Q: What does TPSS give for BaSrCuWO6 (I-4)?
A: The magnetic moment is 0.1 μB/atom.

Q: What does DFT (PBEsol) give for Ga2Ta3Sc3N2 (No. 38)?
A: The formation energy is -1.0 eV/atom.

Q: What does SCAN give for O-site N (site 3 of 5) in Li2H2SeO5 (No. 4) (5% N)?
A: The net spin moment of the cell is 1 μB and the largest spin moment on one atom is 0.596 μB.

Q: What does revTPSS give for Pb5S4Se (100) (No. 12) (18.5 Å film)?
A: The ionization potential is 4.5 eV.

Q: What does HSE06 hybrid DFT give for SrH2 (No. 225)?
A: The theoretical widest gap near the Fermi level is 1.733 eV and the theoretical gap between filled and empty levels is 1.733 eV.

Q: What does HSE06@PBE give for Al2PAs (No. 156)?
A: The theoretical band gap is 2.4 eV.

Task: estimate the MS2 result for Rb4B4Se9S3 (No. 1) (remark: doubtful: it includes the strain energy of another functional's geometry).
Answer: formation energy -0.7 eV/atom

Q: What does PET-OMat-S+D3(BJ) (machine-learned potential) give for the (010) surface of Al4PAs3 (Cm) (7.9 Å film)?
A: The surface energy is 0.9 J/m2.